Q: What does r2SCAN give for Co7Mg4P6 (space group Im-3m)?
A: The atomic volume is 12.0 Å^3/atom.

Q: What does r2SCAN give for Au4MgSc5 (space group P4/mmm)?
A: The number of electrons in occupied 3d states per Sc atom is 1.9, the scandium 3d band centre (filled states only, Fermi level at zero) is -2.13 eV, the number of electrons in occupied 5d states per Au atom is 9.6 and the gold 5d band centre (filled states only, Fermi level at zero) is -5.22 eV.

Task: estimate the r2SCAN result for Ga2In4La3 (space group C2/m).
Answer: number of electrons in occupied 5p states per In atom 2.2, indium 5p band centre (filled states only, Fermi level at zero) -2.16 eV, number of electrons in occupied 4s states per Ga atom 1.1, gallium 4s band centre (filled states only, Fermi level at zero) -6.47 eV, number of electrons in occupied 4p states per Ga atom 2.2 and gallium 4p band centre (filled states only, Fermi level at zero) -2.18 eV

Task: estimate the r2SCAN+rVV10 result for AgTe2 (space group Pnnm).
Answer: unscreened Drude plasma energy 4.41 eV, lowest bare plasma energy over all polarisations 3.92 eV, position of the lowest plasmon resonance 13.99 eV, solar absorptance at zero transmittance 54 %, T_vis of a 10 nm film 40 % and hyperbolic bandwidth 0.00 eV

Q: What does r2SCAN give for ZnRh5Mo4 (space group P4/mmm)?
A: The E_f is -0.24 eV atom⁻¹.

Q: What does r2SCAN+rVV10 give for PuAg2Tl2Se4 (space group C2/m)?
A: The average QTAIM charge of Tl is 0.57 e, the average QTAIM charge of Ag is 0.23 e, the average QTAIM charge of Pu is 1.77 e and the average QTAIM charge of Se is -0.85 e.

Q: What does r2SCAN give for Ga2Cu2PtLa (space group Cmmm)?
A: The CIELAB lightness L* is 79, the CIELAB a* is -1, the yellowness (b*) is 12 and the chroma C* is 12.

Q: What does r2SCAN give for SrRuO4 (space group I41/amd)?
A: The computed smallest direct band-gap energy E_g,dir is 1.31 eV.

Q: What does r2SCAN give for ScPdAuZn (space group F-43m)?
A: The elastic modulus c11 is 146 GPa, the elastic modulus c12 is 120 GPa and the elastic modulus c44 is 46.7 GPa.

Task: estimate the r2SCAN result for Pd14ZrSc (space group P4/mmm).
Answer: number of electrons in occupied 3d states per Sc atom 1.6, scandium 3d band centre (filled states only, Fermi level at zero) -2.73 eV, number of electrons in occupied 4d states per Zr atom 2.7, zirconium 4d band centre (filled states only, Fermi level at zero) -3.20 eV, number of electrons in occupied 4d states per Pd atom 9.3 and palladium 4d band centre (filled states only, Fermi level at zero) -2.63 eV

Q: What does r2SCAN+rVV10 shifted to the HSE06 gap give for C4H32N2O20P4Zn (space group P-1)?
A: The refractive index n (λ → ∞) is 1.54, the electronic contribution to the dielectric constant is 2.39, the n at 589 nm is 1.55, the birefringence in the long-wavelength limit is 0.036, the birefringence at 589 nm is 0.036 and the Abbe value is 78.

Q: What does r2SCAN give for ZrNb2Co9 (space group R-3m)?
A: The site-resolved magnetic moment (Zr) is -0.41 μ_B and the site-resolved magnetic moment (Nb) is 0.05 μ_B.

Task: estimate the r2SCAN result for Ru2Ba3O7 (space group I4/mmm).
Answer: CIELAB lightness L* 46, CIELAB a* -4, yellowness (b*) -13 and chroma C* 13

Q: What does r2SCAN give for W5Mo7 (space group P2/m)?
A: The elastic modulus c44 is 140 GPa, the elastic modulus c55 is 155 GPa, the elastic modulus c66 is 156 GPa, the elastic modulus c15 is 0.1 GPa, the elastic modulus c25 is 22.6 GPa and the elastic modulus c35 is -22.3 GPa.

Q: What does r2SCAN+rVV10 give for InLiRb2P2 (space group Ibam)?
A: The centre of gravity of the occupied P 3p states with respect to the top of the valence band is -1.48 eV.

Q: What does r2SCAN give for Ca2AgGa3Al4 (space group P-4m2)?
A: The ε″ (interband, 0.5 eV) is 31, the ε″ (interband, 0.75 eV) is 27, the ε″ (interband, 1 eV) is 31, the ε″ (interband, 1.25 eV) is 19, the ε″ (interband, 1.5 eV) is 27 and the ε″ (interband, 2 eV) is 24.

Task: estimate the r2SCAN result for Sc6GeSe5 (space group C2/m).
Answer: wavelength of the dip in R(λ) 690 nm and reflectivity at the dip wavelength 18 %

Task: estimate the r2SCAN result for Ba2Ag3Ga (space group Imm2).
Answer: Ga quadrupolar coupling constant C_Q (absolute value) 15.3 MHz and max. NQR freq. (Ga) 7.73 MHz

Q: What does r2SCAN+rVV10 shifted to the HSE06 gap give for ordered Ba0.5Ca0.5Se (space group P63/mmc)?
A: The refractive index n (λ → ∞) is 2.25, the electronic contribution to the dielectric constant is 5.04, the n at 589 nm is 2.37, the birefringence in the long-wavelength limit is 0.059, the birefringence at 589 nm is 0.093 and the Abbe value is 13.

Task: estimate the r2SCAN result for PdTi4N2 (space group Cmcm).
Answer: resistivity–mean free path product along the worst axis 33.0 ×10⁻¹⁶ Ω m²

Task: estimate the r2SCAN result for Pa2TeO8 (space group C2/m).
Answer: conduction-band density-of-states effective mass 1.8 m_0, N_c at room temperature 6.1e+19 cm⁻³, energy difference between the first and second conduction bands 0.59 eV, effective hole mass 1.9 m_0, valence-band density-of-states effective mass 2.1 m_0 and N_v at room temperature 7.8e+19 cm⁻³

Task: estimate the r2SCAN result for jacutingaite (Pt2HgSe3) (remark: metallic, and in good metals electrons carry most of the heat).
Answer: ratio of bulk modulus to shear modulus 2.71, longitudinal sound velocity v_L 2.95 km s⁻¹, shear sound velocity 1.47 km s⁻¹, average sound speed v_avg 1.64 km s⁻¹, Debye characteristic temperature 176 K and κ_ph,min 0.42 W/m·K

Q: What does r2SCAN+rVV10 give for C22H20B2F8N4 (space group P-1)?
A: The electron band mass is 2.20 m_0.

Task: estimate the r2SCAN result for Al3Ni2MgLa2 (space group Cm).
Answer: number of electrons in occupied 5d states per La atom 2.4, lanthanum 5d band centre (filled states only, Fermi level at zero) -2.06 eV, number of electrons in occupied 4f states per La atom 0.2, lanthanum 4f band centre (filled states only, Fermi level at zero) -1.45 eV, number of electrons in occupied 3d states per Ni atom 8.9 and nickel 3d band centre (filled states only, Fermi level at zero) -2.03 eV

Task: estimate the r2SCAN result for Pa4LiO10 (space group I4/m).
Answer: atomic volume 12.9 Å^3/atom

Task: estimate the r2SCAN+U result for NbFeMg2O6 (space group R3).
Answer: elastic modulus c11 311 GPa, elastic modulus c12 130 GPa, elastic modulus c13 98.9 GPa, elastic modulus c33 274 GPa, elastic modulus c44 75.2 GPa and elastic modulus c14 17.1 GPa

Task: estimate the r2SCAN result for ordered Cu2Sn0.5Ge0.5 (space group Cmcm).
Answer: average QTAIM charge of Cu -0.03 e, average QTAIM charge of Sn 0.24 e and average QTAIM charge of Ge -0.11 e

Q: What does r2SCAN+U give for PuRa6O8 (space group Fm-3m)?
A: The average QTAIM charge of Ra is 1.55 e, the average QTAIM charge of Pu is 2.35 e and the average QTAIM charge of O is -1.45 e.

Task: estimate the r2SCAN+U result for Pu2BrCl4 (space group R-3m).
Answer: T_vis of a 10 nm film 94 %, hyperbolic bandwidth 0.09 eV and mean imaginary dielectric constant ε₂ due to interband transitions at wavelengths of 800 to 2500 nm 0.09

Q: What does r2SCAN give for In2Ru2LaB (space group P4/mmm)?
A: The boron electric field gradient (V_zz) is 1.78 ×10²¹ V/m², the quadrupole asymmetry parameter for boron is 0.00, the B quadrupolar coupling constant C_Q (absolute value) is 1.75 MHz and the max. NQR freq. (B) is 0.873 MHz.

Q: What does r2SCAN give for MgSiO3 (space group Pbcn)?
A: The electron effective mass along [001] is 0.44 m_0, the electron mass parallel to the b-axis is 0.45 m_0 and the electron mass parallel to the a-axis is 0.46 m_0.

Task: estimate the r2SCAN+rVV10 shifted to the HSE06 gap result for BiSr3As (space group Pmmn).
Answer: refractive index n (λ → ∞) 2.98, electronic contribution to the dielectric constant 8.87, n at 589 nm 3.83, birefringence in the long-wavelength limit 0.115, birefringence at 589 nm 0.677 and direct absorption onset at α = 1 μm⁻¹ 1.36 eV